## am-HfO2 with a surface OH concentration of 6.7 per nm², surface Hf atom (bonded to 6 O, and to O of the adsorbate; 3.3 Å below the adsorbate-free surface's top heavy atom) beside intact adsorbed Si(OEt)4, coverage 0.84 per nm²
PBEsol ΔSCF on r²SCAN+rVV10 geometries results
remark: its lab check passed, but had no case like this; one small patch, and a learned potential made the glass; its calibration, in a metal, may not carry over; a bond of the surface opens; less sure for a transition metal in a compound
Hf 4f7/2 binding energy (referenced to the vacuum level of the adsorbate-free surface, calibrated to one measured line): 20.62 eV